Computed values

formula & space group & method & volume per atom [Å^3/atom] \\
\hline
Rb31Ga(BF4)2Br24Cl6 & R3m, #160 & r2SCAN+rVV10 & 35.1 \\
Zr3Ru2Ag2 & I4/mmm & r2SCAN & 18.2 \\